First-principles data

rev-vdW-DF2//r2SCAN+rVV10 predicts that the reaction MoO2Cl2 → MoO2Cl* + Cl* at a full inhibitor layer of butanoic acid (bound by nPrCOOH → C4H7O* + O* + ½ H2; 3.9 per nm²) on Mo(110) (clean surface) (supercell area of 1.54 nm²) (remark: not checked against measurements; the inhibitors move aside, over an unknown barrier) has a ΔE_rxn (separated reactants → adsorbed products) of -1.08 eV.
rev-vdW-DF2//r2SCAN+rVV10 predicts that the reaction RuO4 → RuO4* (between the inhibitors) at a full inhibitor layer of butylphosphonic acid (bound by BuPO3H2 → PC4H10O3* + ½ H2; 5.7 per nm²), less one molecule per cell, on Ru(0001) (clean surface) (supercell area of 1.57 nm²) (remark: not checked against measurements; its electronic state is in doubt; other bonds change too; the reference layer relaxed to a lower form) has a ΔE_rxn (separated reactants → adsorbed products) of -3.98 eV.
HSE06-D3(BJ)//r2SCAN+rVV10 predicts that the reaction MoO2Cl2 → MoO2Cl2* (in which the surface's O-Si bond parts) at a full inhibitor layer of (dimethylamino)trimethylsilane (bound by SiMe3(NMe2) → SiC3H9* + C2H6N*; 0.7 per nm²) on dried a-SiO2 with strained, exposed Si sites and 1.4 free OH/nm² (supercell area of 1.45 nm²) (remark: not checked against measurements; one patch of a glass that a learned potential made; the slab has a lower form) has a ΔE_rxn (separated reactants → adsorbed products) of -1.73 eV.